PdCdCl6 (P-31c) was studied in r²SCAN+rVV10, where its Cl2 release energy equals 0.85 eV per molecule and its mass loss as Cl2 in the first decomposition step equals 8.2 %.
CaPdCl6 (P-31c) was studied in r²SCAN+rVV10, where its Cl2 release energy equals 0.50 eV per molecule and its mass loss as Cl2 in the first decomposition step equals 9.9 %.